HSE06 on r²SCAN geometries predicts that a Zn atom (bonded to 2 O and 2 H; to 3 O without the defect; 1.61 Å from the defect) at an O vacancy holding two H (charge 0; as two H on metals; the missing O was bonded to 3 Zn; nearest metals Zn at 1.6 Å, Zn at 2.1 Å, Zn at 2.3 Å, Zn at 3.1 Å and In at 3.7 Å) in non-crystalline InGaZnO4 formed by cooling at 270 kelvin per picosecond (remark: such values missed their lab check; a learned potential made the glass) has a quadrupole coupling C_Q of ⁶⁷Zn of 27.7 MHz.